Q: What does DFT-LDA give for a (001)-oriented face-centered cubic Zr surface (film 11.3 angstroms in thickness)?
A: The mean density of states in a window of roughly ±0.2 eV centred on EF is 1.863 states/eV per atom.

Task: estimate the PBE+D3(BJ) result for a nanosheet of orthorhombic SnO (space group Pmn21, No. 31) (4 ML).
Answer: electron affinity 3.37 eV
When SnO (P4/nmm) is measured, the electron affinity is 3.8 eV (printed film about 4 nm thick, UPS).